Simulation summary

We ran PBEsol, fully quasi-harmonic on CaPdTl (P-62m) and found that its mean linear thermal expansion at 300 K in the full quasi-harmonic approximation by PBEsol is 19.8 10⁻⁶/K. We ran r2SCAN on KLa5Ti5O18 (R3) and found that its electronic permittivity by r2SCAN is 5.57. When Ho2ZnTiO6 (P21/c) is calculated with PBEsol, the volume is 11.2 Å³ per atom. When AcB6 (Pm-3m) (species: O2) is calculated with r2SCAN, the energy given off on taking up O2 is 8.86 eV per molecule and the mass that the first step takes up as O2 is 21.0 %. We ran r2SCAN on K2SiH6 (P63mc) and found that its electronic permittivity is 2.95, its lowest optical vibration at Γ is 74 cm⁻¹ and its highest vibration at Γ, with the longitudinal shift is 1819 cm⁻¹. We ran r2SCAN on TaRhSi (Pnma) and found that its formation energy is -0.89 eV per atom. When CsCu2I3 (Cmcm) is calculated with HSE06, the calculated band gap is 3.47 eV. When YSbO2I2 (Cm) is calculated with HSE06, the calculated band gap is 2.97 eV. We ran HSE06 on Li3Sc(BO3)2 (P1) and found that its calculated least direct gap is 6.75 eV. When LiTl2YCl6 (R-3) is calculated with r2SCAN+rVV10, the magnetic moment is 0.00 μB per atom. We ran PBEsol on half-Heusler MgPtSn (wavelength: 633, thickness: 10) and found that its mean absorption of a small sphere in water from 400 to 700 nm is 35.5 μm² per μm³, its mean absorption of a small sphere in water from 700 to 1350 nm is 2.2 μm² per μm³ and its mean ε2 of the transitions between bands from 800 to 2500 nm is 22.1. We ran the Bethe-Salpeter equation (on r2SCAN's bands) on Li2(BF4)(BH4) (P-4) (gap: G0W0) and found that its binding energy of the lowest singlet exciton by the Bethe-Salpeter equation is 2.037 eV, its height of the first bright exciton above the lowest singlet is 30 meV, its separation of the lowest singlet from the first that isn't dark is 30 meV, its total oscillator strength of the first bright exciton is 0.79 per nm³, its best-polarised oscillator strength of the first bright exciton is 2.4 per nm³ and its height of the lowest singlet exciton above the lowest triplet is 718.3 meV. When CsRbPtP2 (Cmcm) is calculated with HSE06, the calculated least direct gap is 1.56 eV and the calculated band gap with spin-orbit coupling is 1.39 eV. We ran HSE06 on BePdS2 (P42/mmc) and found that its calculated least direct gap is 2.21 eV. When TaO2(ClO2) (Cc) is calculated with r2SCAN, of the electrons alone, at long wavelengths, the birefringence is 0.515 and the refractive index is 2.018. When Au2Zn2Sn (I4/mmm) is calculated with r2SCAN, the share of sunlight that a flat surface absorbs is 23 %, the plasmonic quality −ε1/ε2 at 633 nm is 0.97, the reflectance at 633 nm is 74 %, the transmittance of daylight through a film 10 nm thick is 19 %, the contrast of the reflectance between polarisations at 633 nm is 16 points and the ratio of the second-greatest to the greatest of the three principal plasma energies is 1.